Computed values

compound; space group; system; theory; remark; result
HfSiO4; I41/amd; Co on Hf's site, charge -2, spin 3/2, about Cs symmetry, nucleus: O with 1 Si at 1.60 Å and 1 Hf at 2.04 Å, 2.39 Å from the atom with the most spin; DD-PBE0 on HSE06 geometries; -; "¹⁷O isotropic hyperfine coupling constant -6.65 MHz; ¹⁷O anisotropic hfi parameter (A∥ − a)/2 -1.85 MHz; nuclear quadrupole coupling constant of ¹⁷O -3.39 MHz; Voronoi atomic spin population ρ 0.022 electrons"
sapphire (Al2O3); -; chlorine incorporated on the oxygen sublattice complexed with fluorine incorporated on the oxygen sublattice, charge +1, spin 1/2, about C1 symmetry, nucleus: O with 4 Al at 1.87 to 1.99 Å, 3.9 Å from the atom with the most spin; DD-PBE0 on HSE06 geometries; this charge is never the stable one; "¹⁷O isotropic hyperfine coupling constant -33.6 MHz; ¹⁷O anisotropic hfi parameter (A∥ − a)/2 -2.44 MHz; Voronoi atomic spin population ρ 0.022 electrons"
magnesium oxide (MgO); -; titanium incorporated on the magnesium sublattice complexed with a magnesium vacancy, charge -2, spin 1, about C2v symmetry, nucleus: O with 5 Mg at 2.07 to 2.13 Å and 1 Ti at 2.21 Å, 2.21 Å from the atom with the most spin, mean of 2 alike; PBEsol on HSE06 geometries; -; "¹⁷O isotropic hyperfine coupling constant 0.47 MHz; ¹⁷O anisotropic hfi parameter (A∥ − a)/2 -1.64 MHz; nuclear quadrupole coupling constant of ¹⁷O -0.41 MHz; Voronoi atomic spin population ρ 0.031 electrons"
hafnium oxide (HfO2); Pca21; aluminum incorporated on the hafnium sublattice complexed with yttrium incorporated on the hafnium sublattice, charge -1, spin 1/2, about C1 symmetry, nucleus: O with 1 Al at 1.99 Å, 2 Hf at 2.06 to 2.19 Å and 1 O at 2.28 Å, 2.28 Å from the atom with the most spin; hybrid DFT (HSE06); "this charge is never the stable one; the electron may be partly the host's own"; "¹⁷O isotropic hyperfine coupling constant -52.4 MHz; ¹⁷O anisotropic hfi parameter (A∥ − a)/2 -43.0 MHz; nuclear quadrupole coupling constant of ¹⁷O -3.21 MHz; quadrupolar asymmetry parameter ηQ 0.32; Voronoi atomic spin population ρ 0.258 electrons; integrated s spin density inside the atomic PAW sphere 0.008 electrons"
baddeleyite (O2Zr); -; chlorine incorporated on the oxygen sublattice complexed with strontium incorporated on the zirconium sublattice, charge -2, spin 1/2, on the O site with 3 Zr at a mean 2.09 Å, about C1 symmetry, nucleus: O with 4 Zr at 2.11 to 2.40 Å, 2.14 Å from the atom with the most spin; PBEsol on HSE06 geometries; -; "¹⁷O isotropic hyperfine coupling constant 2.94 MHz; ¹⁷O anisotropic hfi parameter (A∥ − a)/2 -4.93 MHz; nuclear quadrupole coupling constant of ¹⁷O 0.55 MHz; Voronoi atomic spin population ρ 0.061 electrons"
ordered Hf0.5Zr0.5O2; Pc; strontium incorporated on the hafnium sublattice complexed with tantalum incorporated on the hafnium sublattice, polar orthorhombic phase, Hf and Zr in alternate (001) planes, charge 0, spin 1/2, about C1 symmetry, nucleus: O with 2 Hf at 2.03 to 2.14 Å and 1 Zr at 2.16 Å, 4.56 Å from the atom with the most spin; hybrid DFT (HSE06); this charge is never the stable one; "¹⁷O isotropic hyperfine coupling constant -2.95 MHz; ¹⁷O anisotropic hfi parameter (A∥ − a)/2 -2.97 MHz; nuclear quadrupole coupling constant of ¹⁷O 1.58 MHz; quadrupolar asymmetry parameter ηQ 0.47; Voronoi atomic spin population ρ 0.016 electrons; PAW-sphere p spin population of the atom 0.015 electrons"